We ran DFT (r2SCAN) on a Ga atom (bonded to 4 O; 2.42 Å from the defect) at interstitial H (charge +1; as a hydroxyl; nearest metals Ga at 2.4 Å, Ga at 2.5 Å, Ga at 2.6 Å, In at 2.8 Å and Ga at 2.8 Å) in amorphous In-Ga-O with In:Ga = 1:5 (remark: not checked against measurements; a learned potential made the glass; without the cell's charged background, about 0.2 eV higher per unit of positive charge; with the core hole its sign may differ) and found that its Ga 1s binding energy shift without final-state effects, relative to the Ga average in the defect-free film is 0.33 eV and its Ga 1s BE shift (initial state only, same atom, defective minus pristine) is 0.31 eV.